When La2ScAl [P4mm] is calculated with r2SCAN, the electrons per atom (filled shells, La 5d) is 2.4, the band centre from the Fermi level (filled shells, La 5d) is -1.09 eV, the electrons per atom (filled shells, La 4f) is 0.1, the band centre from the Fermi level (filled shells, La 4f) is -0.69 eV, the electrons per atom (filled shells, Sc 3d) is 1.8 and the band centre from the Fermi level (filled shells, Sc 3d) is -1.11 eV.